DFT results

r2SCAN on r2SCAN+rVV10 geometries gives a C atom (in C6H18N3Zr; bonded to 3 H and N; one of 6 alike) of the adsorbed product of the step N-H* + Zr(NMe2)4 → N-Zr(NMe2)3* + HNMe2 on TiN(111) with a complete NH monolayer at the would-be N positions (coverage 1.08 per nm²) (remark: an idealized termination; the product may have lower forms; the hole is probably overscreened in this small cell) a Bader charge of C (with the core hole, counting its charge) of -0.77 e and an adsorbate's gain of Bader electrons with the core hole (which overstates the charge transfer) of 0.46.
r²SCAN predicts that a carbon–carbon defect pair (C_N–C_N) in wurtzite AlN (charge 0, atom: C with 4 Al at 1.93 to 2.00 Å, part of the defect) has a Bader charge of C (ground state) of -2.33 e.
r2SCAN on r2SCAN+rVV10 geometries predicts that a C atom (bonded to 3 H and Si; C-Si 1.87 Å) of intact adsorbed SiMe3(NMe2) on clean Si(111) 2×2, adatom/rest-atom reconstructed (coverage 0.65 per nm²) (remark: the real surface's full reconstruction is left out) has a Bader charge of C (ground state) of -0.73 e, a Bader charge of C (with the core hole, counting its charge) of -1.40 e and an adsorbate's gain of Bader electrons with the core hole (which overstates the charge transfer) of 0.14.
r2SCAN on r2SCAN+rVV10 geometries gives a C atom (bonded to 3 C and Al; one of 3 alike) of intact adsorbed Al(tBu)3 on (101) surface of α-cristobalite SiO2 with a single-silanol density of 4.9 nm⁻² (coverage 0.61 per nm²) a Bader charge of C (ground state) of -0.51 e, a Bader charge of C (with the core hole, counting its charge) of -1.20 e, an adsorbate's gain of Bader electrons with the core hole (which overstates the charge transfer) of 0.06 and a range of the initial-state C 1s shifts over the like atoms (highest less lowest) of 0.17 eV.